Computed values

HSE06 ΔSCF on r2SCAN+rVV10 geometries gives a C atom (in C5H7O2; bonded to H and 2 C) of reacted acetylacetone (enol) (split into C5H7O2 (on Al) and H (on O)) on α-Al₂O₃(1-102) after hydroxylation, with 4.1 OH/nm² in terminal and 4.1 OH/nm² in bridging positions (coverage 0.82 per nm²) (remark: not checked against measurements; other products may be lower) a C 1s core-level shift with respect to the C bound to H and 2 C atoms in gaseous Hacac of -0.56 eV. HSE06 gives Pt_Mg in periclase (MgO) (net spin 2 μB at charge 0 and 1 μB at charge -1) (remark: from an extrapolated curve; such barriers missed their lab check, and real ones can be far lower) a classical electron trapping barrier from configuration-coordinate potential energy curves, defect charge 0 before capture of 0.01 eV. r2SCAN+rVV10 gives beryllium-doped HfO₂, antipolar orthorhombic phase (Pbca), 3.12% of cation sites doped, 1.56% of oxygen sites vacant as compensation (clamped to the polar phase's (111) plane at +2% biaxial strain, in its own lowest orientation, one quasi-random Hf31BeO63 cell) (remark: not checked against measurements) an energy referenced to the polar Pca21 film of 4.3 meV per formula unit. r2SCAN+rVV10 gives the band of the Ge-H stretch of GeH bonded to three Si (one mode per cell) at the reacting site before the step Cl* + H* → HCl(g) (at an adatom and the nearest rest atom (Si-Cl and Ge-H)) on otherwise clean Si(111)-2×2 with adatoms (1.5 nm² cell) (remark: not checked against measurements) an IR intensity per cell from the dynamic dipole normal to the surface of 11 km/mol. RPBE predicts that a perfect crystal of fcc Au (pulled normal to (111) at 0 K with the lateral lattice held and no shear, in its smallest cell, which allows no slip, tension positive) has a normal stress under 0% tensile strain of 0.1 GPa, a normal stress under 3% tensile strain of 3.4 GPa, a normal stress under 6% tensile strain of 6.3 GPa, a normal stress under 9% tensile strain of 8.3 GPa, a normal stress under 12% tensile strain of 9.5 GPa and a normal stress under 15% tensile strain of 9.9 GPa. BEEF-vdW on rev-vdW-DF2 geometries predicts that an ordered monolayer of the silanetriol C6H7F9O3Si (O-H* + R-Si(OH)3 → O-Si(OH)2R* + H2O, R = 1H,1H,2H,2H-perfluorohexyl) on OH-saturated 4H-SiC(0001), each outermost Si carrying one OH (3.05 molecules per nm², 1 per cell) (remark: not checked against measurements; on the hexagonally stacked one of this polytype's two terraces; the silanes aren't cross-linked) has an energy change per molecule on reaction of the gas with the uncoated surface (negative if energy is released) of -0.69 eV. HSE06 gives Zr on Si's site next to interstitial Li in α-quartz SiO2 (space group P3221) (charge 0, spin 1/2, about C2 symmetry, nucleus: Li with 4 O at 1.82 to 2.00 Å and 1 Si at 2.59 Å, part of the defect, 2.91 Å from the atom with the most spin) a ⁷Li isotropic hyperfine coupling constant of 9.43 MHz, a ⁷Li dipolar hyperfine coupling T (A∥ = a_iso + 2T) of 0.83 MHz, an e²qQ/h for ⁷Li of -0.16 MHz, a net unpaired spin inside the atomic Voronoi polyhedron of 0.006 electrons and an integrated s spin density inside the atomic PAW sphere of 0.001 electrons. ωB97X-D3(BJ) gives the transition state of the gas-phase ligand exchange Nb(CH₃O)₅ + SiH₃N(CH₃)₂ → Nb(N(CH₃)₂)(CH₃O)₄ + SiH₃OCH₃ (singlet path, step 2 of 2) a Si-O bond distance (bond that forms during the reaction) of 1.65 Å and a Si-O MBO (bond formed on reaction) of 1.08. binary-encounter-Bethe (BEB) theory on G0W0 levels//ωB97X-D3(BJ) predicts that gaseous RhCp(CO)(PMe3) (name: carbonyl(cyclopentadienyl)(trimethylphosphine)rhodium) (remark: not checked against measurements) has a Maxwell-averaged electron ionisation rate coefficient ⟨σv⟩ at Te = 2 eV of 2.3e-15 m³/s, a Maxwell-averaged electron ionisation rate coefficient ⟨σv⟩ at Te = 3 eV of 1.3e-14 m³/s, a Maxwell-averaged electron ionisation rate coefficient ⟨σv⟩ at Te = 5 eV of 6.3e-14 m³/s and a Maxwell-averaged electron ionisation rate coefficient ⟨σv⟩ at Te = 10 eV of 2.8e-13 m³/s. r2SCAN predicts that nitrogen trapped by the niobium vacancy in Al₃Nb (space group I4/mmm, #139) (N next to 5 Al) (remark: not checked against measurements) has an interstitial N–vacancy binding energy without zero-point correction (positive = attractive) of 1.35 eV and an E_bind(N_i–vacancy) incl. ZPE (attraction positive) of 1.36 eV. r2SCAN+rVV10 predicts that a shorted capacitor of wurtzite Al0.67Sc0.33N (0001) on Al(111) and under Ru(0001) (8 cation planes thick, ordered alloy with zigzag chains of the rarer cation, fcc Al and hcp Ru strained to fit the film, abrupt single-domain model, polarized away from the top interface) (remark: not checked against measurements) has an electric field across the film thickness (negative when opposing the polarisation) of -1.8 MV/cm. r2SCAN+rVV10 gives the etch step *Ga + *NH + HF(g) + HF(g) → *Ga-F + *NH-H + HF(g) (HF splitting its H-F bond over Ga and NH, with a second HF as the proton's relay) on NH₂/H-terminated GaN(10-10) (one NH₂ per surface Ga, one H per surface N) (0.99 nm² cell) (remark: other bonds change too; the saddle covers only a later part of the step; the saddle may be that of another motion) a Ga-F distance at the transition state (a bond that the reaction forms) of 3.99 Å, a F-H distance at the transition state (a bond that the reaction forms) of 1.41 Å, a N-H distance at the transition state (a bond that the reaction forms) of 1.03 Å, a F-H bond length at the saddle point, shorter of two broken bonds of 0.98 Å and a transition-state F-H bond length, longer of the two bonds broken of 1.79 Å.